Calculations on an excess oxygen atom in a-Ti₆₀Ni₄₀ (mean over supercells, 50 % occupancy of the lowest-energy site vs. ideal triplet O₂ gas) with PBEsol on rescaled r2SCAN geometries (remark: not checked against measurements; a learned potential made the glass) yield a log10 gas pressure (bar, 25 °C) of -184.3, a log10 gas pressure (bar, 100 °C) of -145.4 and a log10 gas pressure (bar, 400 °C) of -76.4.
Calculations on an extra He atom in amorphous Ti35Al15N50 (mean over cells, most stable site half filled in equilibrium with ideal He gas) with r²SCAN (remark: not checked against measurements; the glass itself settled at a site, which makes this unsure; a most stable site has a host atom moved to another place, and a lower one may have been missed; a learned potential made the glass) yield a log10 gas pressure (bar, 25 °C) of 17.3, a log10 gas pressure (bar, 100 °C) of 15.0 and a log10 gas pressure (bar, 400 °C) of 10.9.
With PBEsol on rescaled r2SCAN geometries, we obtain for an extra Cl atom in amorphous W4N (mean over cells, most stable site half filled in equilibrium with ideal Cl2 gas) (remark: not checked against measurements; a most stable site has a host atom moved to another place, and a lower one may have been missed; a learned potential made the glass) a log10 gas pressure (bar, 25 °C) of 26.2, a log10 gas pressure (bar, 100 °C) of 22.9 and a log10 gas pressure (bar, 400 °C) of 16.9.